Calculated properties

crystal, case, functional, ionization potential [eV]
AuCl, "two-dimensional crystal, in-plane strain: -1%, biaxial", SCAN, 5.7